Calculated properties

We ran MS2 on HgCu2SiSe2S2 (space group Fmm2) (remark: doubtful: it includes the strain energy of another functional's geometry) and found that its formation energy referenced to the I-42m phases of Cu2HgSiS4 and Cu2HgSiSe4 is 5.579 meV/atom.